Computed values

## barium strontium calcium fluoride (BaSrCa4F12) (C2/m)
PBE+D3(BJ) results
energy relative to the composition-weighted average of BaCa2F6 and SrCa2F6 in their Immm forms: 1.956 meV atom⁻¹